First-principles data

1. CoFe2Ni2Pd [#12], (100) slab, 3.8 Å thick: GGA-PBEsol WF 4.25 eV
2. CrLaS3 [#62], (010) slab, 3.8 Å thick: GGA-PBEsol (remark: doubtful) WF 4.81 eV
3. Ge2Y3 [#127], (100) slab, 11.3 Å thick: GAM WF 3.09 eV
4. Ag3RhZn4 [#123], (110) slab, 6.5 Å thick: GGA-PBEsol WF 4.63 eV
5. AlBaPdZn [#160], (11-20) slab, 8.7 Å thick: TASK WF 2.07 eV
6. AuBaMg2Pt [#107], (100) slab, 8.7 Å thick: GGA-PBEsol WF 3.29 eV
7. Ag2Cu5 [#139], (101) slab, 8.2 Å thick: DFT-LDA WF 4.79 eV
8. AuCuIn4 [#123], (101) slab, 3.7 Å thick: EV93 (remark: doubtful) WF 3.34 eV
9. Mg2Zn2Al [P4/mbm], (100) surface, 6.6 Å film: HSEsol WF 3.75 eV
10. Sc3Ga, (10-10) film, about 11 Å thick, with Fe for the outermost Sc: HSE WF 3.96 eV
11. SrZrPt2 [P4/mmm], (110) surface, 12.0 Å film: optB86b-vdW WF 3.18 eV
12. GaInSrZn2 [#107], (100) slab, 8.8 Å thick: HSE12s WF 3.53 eV
13. MgO4Ru, (001) slab, ~8 Å thick ({101} of the parent tetragonal lattice), outermost O replaced by S: GGA-PBEsol WF 5.76 eV
14. CGaV2 [#194], (10-10) slab, 10.0 Å thick: HSE WF 3.79 eV
15. Ag2InY3 [#123], (101) slab, 10.3 Å thick: DFT-LDA WF 3.70 eV
16. Sr2Au2Sb [Immm], (100) surface, 11.4 Å film: HSE WF 3.09 eV
17. BaCa3Pd, (10-10) slab, ~14 Å thick, indexed on the ordered crystal's axes, outermost Ba replaced by La: HISS WF 2.93 eV
18. MoNb5W4 [#123], (101) slab, 12.6 Å thick: GGA-PBEsol WF 3.96 eV
19. CHf2Ni [#63], (001) slab, 6.7 Å thick: BLYP WF 2.78 eV
20. Ag2Al7 [#162], (11-20) slab, 7.6 Å thick: GGA-PBEsol WF 4.23 eV
21. Ta3Mo8 [C2/m], (001) surface, 11.9 Å film: GGA-PBEsol WF 3.94 eV
22. Sb5Sc6Se [#12], (010) slab, 6.1 Å thick: GGA-PBEsol WF 4.30 eV
23. Ag3Hf [#129], (100) slab, 9.6 Å thick: HSE WF 3.60 eV
24. Ag2Cu7 [Immm], (110) surface, 8.4 Å film: GAM WF 4.38 eV